First-principles data

| Compound | Symmetry | Functional | Remark | Result |
|---|---|---|---|---|
| monoclinic strontium indium gallium silicide (Sr$_{6}$InGa$_{2}$Si$_{3}$) | C2 | r²SCAN | - | density of states within about 0.4 eV of the Fermi level 0.403 states/eV per atom; highest zone-centre vibration of the computed cell 256.2 cm⁻¹; energy of mixing from Sr2InSi and Sr2GaSi in the Amm2 structure 3.657 meV/atom |
| hexagonal intermetallic HfPtGa | P$\bar{6}$m2 | LDA | - | density of states within about 0.4 eV of the Fermi level 0.529 states/eV per atom |
| rhombohedral copper cadmium zinc selenide (CuCdZn$_{5}$Se$_{7}$) | R3m | HSE06 | - | density of states within about 0.4 eV of the Fermi level 0.182 states/eV per atom |
| orthorhombic intermetallic MoCo | Pmma | PBEsol+SOC | - | density of states within about 0.4 eV of the Fermi level 1.012 states/eV per atom |
| orthorhombic Nb$_{2}$CN | Imm2 | rev-vdW-DF2 | - | density of states within about 0.4 eV of the Fermi level 0.493 states/eV per atom |
| tetragonal titanium zirconium vanadium germanide (Ti$_{2}$ZrVGe$_{2}$) | P$\bar{4}$m2 | WC | - | density of states within about 0.4 eV of the Fermi level 0.820 states/eV per atom |
| ScCoMnGe2 | F222 | HSE06 | - | density of states within about 0.4 eV of the Fermi level 0.315 states/eV per atom; spin polarisation near the Fermi level -34.29 %; largest spin moment on one atom 3.951 μB |
| orthorhombic intermetallic Fe$_{4}$Zn$_{3}$GaAl$_{4}$ | Imm2 | GGA-PBEsol | doubtful: the average over energy may be far from the value at the Fermi level itself, and can even change the other way | density of states within about 0.4 eV of the Fermi level 0.800 states/eV per atom |